Simulation summary

r2SCAN meta-GGA run on Y4Zr3O12 (P-1) finished: density = 5.41 g/cm^3, atomization energy per atom = 7.40 eV/atom
r2SCAN meta-GGA run on ZrCu2BeAl2 (Cmmm) finished: average volume per atom = 14.0 A^3/atom
r2SCAN+rVV10 run on GdBiI6 (R-3) finished: average volume per atom = 46.0 A^3/atom
r2SCAN meta-GGA run on SrScF5 (C2/c) finished: density = 3.16 g/cm^3, energy relative to competing phases = 47 meV/atom, atomization energy per atom = 5.68 eV/atom
DFT (PBE) run on ZrNiGe half-Heusler finished: density = 7.22 g/cm^3, atomization energy per atom = 5.69 eV/atom
r2SCAN+U+rVV10 run on Mn3Cl5 (P-3m1) finished: density = 3.14 g/cm^3, energy relative to competing phases = 55 meV/atom
rev-vdW-DF2 run on BiI3-type dysprosium triiodide finished: average volume per atom = 41.6 A^3/atom
r2SCAN meta-GGA run on Li2SrCaN2 (P-4m2) finished: density = 2.83 g/cm^3, energy relative to competing phases = 4 meV/atom, atomization energy per atom = 3.46 eV/atom
r2SCAN meta-GGA run on wolframite-type scandium orthotantalate finished: net magnetization = 0.00 μB per atom
HSE06 hybrid DFT run on CuBr (Cmcm) finished: computed band gap = 1.82 eV [lab value: CuBr (cubic, F-43m): band gap 2.94 eV (300 K, direct)]
r2SCAN+rVV10 run on RbMn2CuAs2 (P4/nmm) finished: formation energy from the elements = -0.42 eV/atom
r2SCAN meta-GGA run on CsV2OS2 (P4/mmm) finished: density = 4.38 g/cm^3, energy relative to competing phases = -81 meV/atom, atomization energy per atom = 4.91 eV/atom, N(EF) = 0.22 per eV per atom
r2SCAN+U run on orthorhombic perovskite CaCrO3 finished: formation energy from the elements = -2.64 eV/atom
r2SCAN meta-GGA run on FeNiAs (P-62m) finished: density = 8.14 g/cm^3
HSE06 hybrid DFT run on TlSiTe2 (P2_1/c) finished: computed smallest direct gap = 1.80 eV
r2SCAN meta-GGA run on infinite-layer SrCuO2 finished: density = 5.78 g/cm^3, atomization energy per atom = 4.77 eV/atom [lab value: SrCuO2 (Cmcm): density 5.32 g/cm³ (single crystal, X-ray density)]
r2SCAN meta-GGA run on Mo2PdB3 (Cmcm) finished: density = 8.89 g/cm^3, atomization energy per atom = 5.95 eV/atom, N(EF) = 0.33 per eV per atom
r2SCAN+rVV10 run on Rb2TcNCl5 (I4/mmm) finished: formation energy from the elements = -1.56 eV/atom
HSE06 hybrid DFT run on Cd2Os2O7 (Fd-3m) finished: net magnetization = 0.00 μB per atom
DFT (PBE) run on ScMn6Ga2Ge4 (P6/mmm) finished: density = 7.25 g/cm^3, energy relative to competing phases = 23 meV/atom, atomization energy per atom = 3.92 eV/atom, N(EF) = 0.59 per eV per atom
r2SCAN meta-GGA run on BaCu2Te2 (Pnma) finished: bulk modulus B0 = 52 GPa
r2SCAN+rVV10 run on Cs2PbBr2Cl4 (I4/mmm) finished: net magnetization = 0.00 μB per atom
r2SCAN+U+rVV10 run on V(OH)2 (P-3m1) finished: net magnetization = 0.00 μB per atom
DFT (PBE) run on GeS (germanium(II) sulfide) (R3m) finished: formation energy from the elements = -0.23 eV/atom [lab value: GeS (orthorhombic, Pnma): formation enthalpy -69 kJ/mol]